Computed values

Q: What does HSE give for C replacing Si neighboring C replacing O (C_Si–C_O) in α-quartz silica [P3₂21] (charge -1, spin 1/2, about C1 symmetry, nucleus: O with 1 C at 1.42 Å and 1 Si at 1.61 Å, 2.41 Å from the atom with the most spin) (remark: this charge is never the stable one)?
A: The l = 1 component of the spin population in the atom's PAW sphere is 0.011 electrons.

Q: What does optB88-vdW//r²SCAN+rVV10 give for the reaction C2H2N3* + H2 → triazole + H* at a full inhibitor layer of 1,2,4-triazole (bound by triazole + OH* → C2H2N3* + H2O; 2.7 per nm²) on amorphous Al2O3 with 7.2 OH per nm² (1.11 nm² cell) (remark: r2SCAN+rVV10 missed its lab check on layers' densities and losses; one patch of a glass that a learned potential made; the slab has a lower form)?
A: The activation barrier relative to the adsorbed state is 2.69 eV, the energy of the transition state with respect to the separated reactants is 2.62 eV, the reaction energy before product desorption, relative to the separated reactants is 1.83 eV, the energy of the separated products relative to the separated reactants is 2.73 eV and the energy of desorption of the volatile product is 0.90 eV.